## monoclinic ZrO₂ in P2₁/c, Ge–Hf defect pair (Ge_Zr–Hf_Zr), charge +1, spin 1/2, about C1 symmetry, nucleus: Zr with 7 O at 2.03 to 2.22 Å, 2.22 Å from the atom with the most spin
PBEsol on HSE06 geometries results
remark: the isotropic part lacks core polarization
⁹¹Zr dipolar hyperfine term T (A∥ = a_iso + 2T): -0.55 MHz